Simulation summary

compound, case, method, remark, result
the aqueous cleavage of the Si-O bond of Si(OH)2F-OSiH3 (a cluster model of SiO2) by H3PO4, "no further explicit waters, etchant at 1 mol/L, associative path", ωB97M-V/C-PCM//B3LYP-D4, this method missed its lab check, activation free energy at 25 °C (largest rise from the reactants or any earlier minimum) 58.0 kJ/mol; decadic logarithm of the Eyring–Polanyi rate per bond in s⁻¹ at 25 °C with etchant at 1 mol dm⁻³ 2.6
the aqueous cleavage of the Si-O bond of Si(OH)3-OH by H3PO4, "1 further explicit water, etchant at 1 mol/L, associative path", DLPNO-CCSD(T)/CBS//B3LYP-D4 plus ωB97M-V/SMD solvation, this method missed its lab check, activation free energy at 25 °C (largest rise from the reactants or any earlier minimum) 61.5 kJ/mol; decadic logarithm of the Eyring–Polanyi rate per bond in s⁻¹ at 25 °C with etchant at 1 mol dm⁻³ 2.0
the aqueous oxidation of the Ge-Ge bond of Ge(SiH3)2(OH)-GeH3 (a cluster model of SiGe) by H2O2, "3 further explicit waters, etchant at 1 mol/L, an alternative to the lowest path found, multistep oxidation", ωB97M-V/SMD//B3LYP-D4, this method missed its lab check; ωB97M-V's barriers for Ge and SiGe are far above those from measured etch rates, activation free energy at 25 °C (largest rise from the reactants or any earlier minimum) 154.7 kJ/mol
"aqueous-phase rupture of the Zr–N linkage in ZrF3-NH2, a molecular model of surface-oxidised zirconium nitride, by H2O2 whose O–O bond stays unbroken", "explicit solvation by 3 further H2O, 1 mol dm⁻³ etchant, mechanism in which the metal first coordinates the new ligand", PBE0-D3(BJ)/SMD//B3LYP-D4, "this method missed its lab check; the metal has fewer neighbors than in many solids, so may react far more easily than its film; the metal may hold too few waters; ωB97M-V's barriers on metals are below measured ones", activation free energy at 25 °C (largest rise from the reactants or any earlier minimum) 57.1 kJ/mol; decadic logarithm of the Eyring–Polanyi rate per bond in s⁻¹ at 25 °C with etchant at 1 mol dm⁻³ 2.8
"Ge–Ge bond cleavage in Ge(GeH3)3-GeH3 (Ge cluster model) by H2O, assisted by NH3, in aqueous solution", "3 more waters included explicitly, 1 mol dm⁻³ etchant, proceeds directly with no adduct", LC-ωPBE-D3(BJ)/SMD//B3LYP-D4, this method missed its lab check; ωB97M-V's barriers for Ge and SiGe are far above those from measured etch rates, activation free energy at 25 °C (largest rise from the reactants or any earlier minimum) 153.7 kJ/mol; decadic logarithm of the Eyring–Polanyi rate per bond in s⁻¹ at 25 °C with etchant at 1 mol dm⁻³ -14.1
"In(OH)2(H2O)-AsH2 + H2O2 reaction in water (In–As bond oxidation, cluster model of InAs)", "2 additional explicit water molecules, 1 M etchant, stepwise oxidation, alternative to the lowest pathway found", PBE0-D3(BJ)/SMD//B3LYP-D4, "this method missed its lab check; the metal has fewer neighbors than in many solids, so may react far more easily than its film; the metal may hold too few waters; ωB97M-V's barriers on metals are below measured ones", activation free energy at 25 °C (largest rise from the reactants or any earlier minimum) 105.0 kJ/mol
"aqueous F⁻/NH4⁺ cleavage of the Ge–Ge bond in Ge(OH)3–GeH3, a cluster model for germanium", "3 additional explicit water molecules, 1 M preassociated etchant, associative pathway", r2SCAN-D4/SMD//B3LYP-D4, this method missed its lab check; ωB97M-V's barriers for Ge and SiGe are far above those from measured etch rates, activation free energy at 25 °C (largest rise from the reactants or any earlier minimum) 121.1 kJ/mol; log10(k_Eyring/s⁻¹) per bond at 25 °C with 1 mol/L pre-associated etchant -8.4
the aqueous cleavage of the Sn-O bond of Sn(OH)3-OSn(OH)2CH3 (a cluster model of a tin-oxo resist) by HF with H3O⁺, "3 further explicit waters, etchant at 1 mol/L, its parts already together, an alternative to the lowest path found, a path on which the metal first binds the new group", r2SCAN-D4/SMD//B3LYP-D4, "this method missed its lab check; the metal has fewer neighbors than in many solids, so may react far more easily than its film; the metal may hold too few waters; ωB97M-V's barriers on metals are below measured ones; forms with a further bridge, which can be much lower, were left out", activation free energy at 25 °C (largest rise from the reactants or any earlier minimum) 48.4 kJ/mol
"Cd(OH)(H2O)2-SH + Br2 reaction in water (Cd–S bond oxidation, cluster model of CdS)", "1 M etchant, +3 explicit H2O, multi-step oxidation", PBE0-D3(BJ)/SMD//B3LYP-D4, "this method missed its lab check; the metal has fewer neighbors than in many solids, so may react far more easily than its film; the metal may hold too few waters; ωB97M-V's barriers on metals are below measured ones", activation free energy at 25 °C (largest rise from the reactants or any earlier minimum) 49.5 kJ/mol; decadic logarithm of the Eyring–Polanyi rate per bond in s⁻¹ at 25 °C with etchant at 1 mol dm⁻³ 4.1
"Ge-Si bond breaking by acid hydrolysis (H3O⁺, aqueous) in the GeH3-SiH3 cluster model of SiGe", "3 extra explicit water molecules, etchant 1 M, non-lowest alternative pathway, dissociative route", DLPNO-CCSD(T)/CBS//B3LYP-D4 plus ωB97M-V/SMD solvation, "this method missed its lab check; rough, as a constrained structure stands in for a saddle; ωB97M-V's barriers for Ge and SiGe are far above those from measured etch rates", activation free energy at 25 °C (largest rise from the reactants or any earlier minimum) 213.2 kJ/mol
rupture of the silicon–carbon bond of the low-k organosilicate model compound Si(OH)3-CH3 by HF in an aqueous medium, "associative attack at 1 molar etchant, with 4 more water molecules included explicitly", ωB97M-V/SMD//B3LYP-D4, this method missed its lab check, "activation free energy at 25 °C (largest rise from the reactants or any earlier minimum) 167.6 kJ/mol; decadic logarithm of the Eyring–Polanyi rate per bond in s⁻¹ at 25 °C with etchant at 1 mol dm⁻³ -16.6; common logarithm of the per-bond second-order rate constant k2 in L mol⁻¹ s⁻¹ (Eyring theory, 25 °C, infinite dilution) -16.6"
splitting of Si(GeH3)3-GeH3 (model cluster for SiGe) at its Si–Ge bond by the HF2⁻ anion together with the NH4⁺ cation in aqueous medium, "direct reaction with 1 M pre-associated etchant without forming an adduct, 3 extra explicit solvent waters", ωB97M-V/C-PCM//B3LYP-D4, this method missed its lab check; ωB97M-V's barriers for Ge and SiGe are far above those from measured etch rates, activation free energy at 25 °C (largest rise from the reactants or any earlier minimum) 122.5 kJ/mol; log10(k_Eyring/s⁻¹) per bond at 25 °C with 1 mol/L pre-associated etchant -8.7
Si–O bond cleavage in SiF3-OTi(OH)3 (titanium silicate cluster model) by HF in aqueous solution, "associative attack at 1 molar etchant, with 3 more water molecules included explicitly", PBE0-D3(BJ)/SMD//B3LYP-D4, "this method missed its lab check; the metal has fewer neighbors than in many solids, so may react far more easily than its film; the metal may hold too few waters; forms with a further bridge, which can be much lower, were left out", activation free energy at 25 °C (largest rise from the reactants or any earlier minimum) 44.7 kJ/mol; decadic logarithm of the Eyring–Polanyi rate per bond in s⁻¹ at 25 °C with etchant at 1 mol dm⁻³ 5.0
the aqueous cleavage of the In-N bond of InCl2(H2O)-NHIn(OH)2(H2O) (a cluster model of InN) by H2O2 (keeping its O-O bond), "3 further explicit waters, etchant at 1 mol/L, a path on which the metal first binds the new group", ωB97M-V/C-PCM//B3LYP-D4, "this method missed its lab check; the metal has fewer neighbors than in many solids, so may react far more easily than its film; the metal may hold too few waters; ωB97M-V's barriers on metals are below measured ones; forms with a further bridge, which can be much lower, were left out", activation free energy at 25 °C (largest rise from the reactants or any earlier minimum) 62.4 kJ/mol; decadic logarithm of the Eyring–Polanyi rate per bond in s⁻¹ at 25 °C with etchant at 1 mol dm⁻³ 1.9
the aqueous cleavage of the Si-N bond of Si(NH2)2(OH)-NH2 (a cluster model of silicon nitride) by HO2⁻ (keeping its O-O bond), "3 further explicit waters, etchant at 1 mol/L, associative path", DLPNO-CCSD(T)/CBS//B3LYP-D4 plus ωB97M-V/SMD solvation, this method missed its lab check; ωB97M-V's Si-N barriers are far below those from measured etch rates, activation free energy at 25 °C (largest rise from the reactants or any earlier minimum) 40.6 kJ/mol; decadic logarithm of the Eyring–Polanyi rate per bond in s⁻¹ at 25 °C with etchant at 1 mol dm⁻³ 5.7
aqueous cleavage of the Si-N bond of Si(OSi(OH)3)(OH)2-NHSiH3 (a cluster model of nitride with silica on it) by HO2⁻ (keeping its O-O bond), "with 3 extra explicit water molecules and 1 M etchant, via an associative route other than the lowest route identified", ωB97M-V/C-PCM//B3LYP-D4, this method missed its lab check; ωB97M-V's Si-N barriers are far below those from measured etch rates, activation free energy at 25 °C (largest rise from the reactants or any earlier minimum) 58.2 kJ/mol
Ge-Si bond-breaking step in wet etching of SiGe (modeled by the Ge(SiH3)(OH)2-SiH3 cluster) by liquid water, "model with 2 extra explicit waters, reacting directly in pure water without forming an adduct", r2SCAN-D4/SMD//B3LYP-D4, this method missed its lab check; ωB97M-V's barriers for Ge and SiGe are far above those from measured etch rates, "activation free energy at 25 °C (largest rise from the reactants or any earlier minimum) 156.2 kJ/mol; log10 k (Eyring, per bond, k in s⁻¹, 25 °C, pure water) -14.6"
Si-N bond scission by aqueous NH3 in Si(NHSiH3)3-NH2 (a model cluster for Si3N4), "associative attack at 1 molar etchant, with 3 more water molecules included explicitly", ωB97M-V/C-PCM//B3LYP-D4, this method missed its lab check; ωB97M-V's Si-N barriers are far below those from measured etch rates, activation free energy at 25 °C (largest rise from the reactants or any earlier minimum) 78.5 kJ/mol; decadic logarithm of the Eyring–Polanyi rate per bond in s⁻¹ at 25 °C with etchant at 1 mol dm⁻³ -1.0
the aqueous cleavage of the Si-N bond of Si(NH2)(OH)2-NHSiH3 (a cluster model of silicon nitride) by water (helped by NH3), "3 further explicit waters, etchant at 1 mol/L, an alternative to the lowest path found, associative path", r2SCAN-D4/SMD//B3LYP-D4, this method missed its lab check; ωB97M-V's Si-N barriers are far below those from measured etch rates, activation free energy at 25 °C (largest rise from the reactants or any earlier minimum) 41.1 kJ/mol
the aqueous cleavage of the Si-N bond of SiH(OH)2-NHSiH3 (a cluster model of silicon nitride) by H2F3⁻, "3 further explicit waters, etchant at 1 mol/L, associative path", PBE0-D3(BJ)/SMD//B3LYP-D4, this method missed its lab check; ωB97M-V's Si-N barriers are far below those from measured etch rates, activation free energy at 25 °C (largest rise from the reactants or any earlier minimum) 47.7 kJ/mol; decadic logarithm of the Eyring–Polanyi rate per bond in s⁻¹ at 25 °C with etchant at 1 mol dm⁻³ 4.4
HF attack on a Ge(OH)F2-SiH3 cluster representing SiGe with Ge–Si bond rupture in aqueous medium, "with 3 extra explicit water molecules and 1 M etchant, via an associative route other than the lowest route identified", PBE0-D3(BJ)/SMD//B3LYP-D4, this method missed its lab check; ωB97M-V's barriers for Ge and SiGe are far above those from measured etch rates, activation free energy at 25 °C (largest rise from the reactants or any earlier minimum) 191.6 kJ/mol
"cleavage of the Si–C bond in Si(OH)F2-CH3, a molecular model of low-k organosilicate glass, by aqueous HF + H3O⁺", "3 additional explicit water molecules, 1 M preassociated etchant, associative pathway", DLPNO-CCSD(T)/CBS//B3LYP-D4 plus ωB97M-V/SMD solvation, this method missed its lab check, activation free energy at 25 °C (largest rise from the reactants or any earlier minimum) 155.0 kJ/mol; log10(k_Eyring/s⁻¹) per bond at 25 °C with 1 mol/L pre-associated etchant -14.4
the aqueous cleavage of the Si-Si bond of Si(SiH3)3-SiH3 (a cluster model of silicon) by F⁻ with NH4⁺, "3 further explicit waters, etchant at 1 mol/L, its parts already together, direct path with no adduct", ωB97M-V/SMD//B3LYP-D4, this method missed its lab check, activation free energy at 25 °C (largest rise from the reactants or any earlier minimum) 131.2 kJ/mol; log10(k_Eyring/s⁻¹) per bond at 25 °C with 1 mol/L pre-associated etchant -10.2
HCl attack on an Al(OH)F(H2O)-OAl(OH)2(H2O) cluster representing Al2O3 with Al–O bond rupture in aqueous medium, "3 extra explicit H2O, [preassociated etchant] = 1 M, via initial coordination of the entering group to the metal", PBE0-D3(BJ)/SMD//B3LYP-D4, "this method missed its lab check; the metal has fewer neighbors than in many solids, so may react far more easily than its film; the metal may hold too few waters; ωB97M-V's barriers on metals are below measured ones; forms with a further bridge, which can be much lower, were left out", activation free energy at 25 °C (largest rise from the reactants or any earlier minimum) 67.8 kJ/mol; log10(k_Eyring/s⁻¹) per bond at 25 °C with 1 mol/L pre-associated etchant 0.9